Computed values

Q: What does DFT (r2SCAN) give for Tl2CrTiCl6 (C2, #5)?
A: The net magnetization is 0.00 μB/atom.

Q: What does DFT (r2SCAN) give for Na5MnS4 (P-42m, #111)?
A: The net magnetization is 0.40 μB/atom.

Task: estimate the DFT (r2SCAN) result for NaAuS (Fddd, #70).
Answer: net magnetization 0.00 μB/atom

Q: What does r2SCANh give for Ra2YBiO6 (Fm-3m, #225)?
A: The net magnetization is 0.00 μB/atom.

Task: estimate the DFT (r2SCAN) result for Ni2PdF6 (P4_2/mnm, #136).
Answer: net magnetization 0.00 μB/atom

Task: estimate the HSE06+D3 result for vanadium(II) bromide (P-3m1, #164).
Answer: net magnetization 0.00 μB/atom

Q: What does r2SCAN+D4 give for ordered Ge0.5Si0.5F4 (Amm2, #38)?
A: The net magnetization is 0.00 μB/atom.

Task: estimate the DFT (r2SCAN) result for RbEuO2 (R-3m, #166) (remark: the magnetic order is undecided).
Answer: net magnetization 1.50 μB/atom

Q: What does DFT (r2SCAN) give for MnRuSi (Pnma)?
A: The net magnetization is 0.00 μB/atom.

Task: estimate the DFT-PBE result for TaCoB2 (Pnma).
Answer: net magnetization 0.00 μB/atom

Q: What does r2SCAN+rVV10 give for CaRhP (P6_3/mmc, #194)?
A: The net magnetization is 0.00 μB/atom.

Q: What does DFT (r2SCAN) give for Mn2NiZnSb (P-6m2, #187)?
A: The net magnetization is 1.59 μB/atom.

Task: estimate the DFT (r2SCAN) result for PaScRu2 (Fm-3m, #225).
Answer: net magnetization 0.00 μB/atom

Q: What does DFT (r2SCAN) give for CsCo2ClF5 (Ima2, #46)?
A: The net magnetization is 0.02 μB/atom.

Task: estimate the DFT (r2SCAN) result for LiGdO2 (C2/m, #12).
Answer: net magnetization 0.00 μB/atom

Q: What does r2SCAN+U give for BaCoF4 (Cmc2_1, #36)?
A: The net magnetization is 0.00 μB/atom.

Task: estimate the r2SCAN+U+rVV10 result for Fe2OF4·4H2O (C2/m, #12).
Answer: net magnetization 0.00 μB/atom

Task: estimate the DFT (r2SCAN) result for KOsSbO6 (Imma, #74) (remark: the magnetic order is undecided).
Answer: net magnetization 0.00 μB/atom

Task: estimate the DFT (r2SCAN) result for Li4MoO5 (I4/m, #87).
Answer: net magnetization 0.00 μB/atom

Q: What does r2SCAN+rVV10 give for NaScZr2Se6 (P-31m, #162)?
A: The net magnetization is 0.00 μB/atom.

Q: What does DFT (r2SCAN) give for SmMnSi (P4/nmm, #129) (remark: 4f moments left out)?
A: The net magnetization is 0.00 μB/atom.

Task: estimate the DFT (r2SCAN) result for spinel Fe2GaO4.
Answer: net magnetization 1.29 μB/atom
Measurements on it find a saturation moment per atom of 0.667 μB (spinel, slowly cooled).

Task: estimate the r2SCAN+U+rVV10 result for GaV(OH)6 (P1) (remark: the magnetic order is undecided).
Answer: net magnetization 0.14 μB/atom

Task: estimate the DFT (r2SCAN) result for CoBC4N4 (P42/mcm).
Answer: net magnetization 0.00 μB/atom